compound  symmetry  system  method  cell volume per atom [Å³/atom]
Pb2ZrTiO6  P4mm  +2.4% biaxial strain in the (001) plane  CHGNet 0.3.0 (machine-learned potential)  14
GaBSb2  #160  -  GGA-PBEsol  23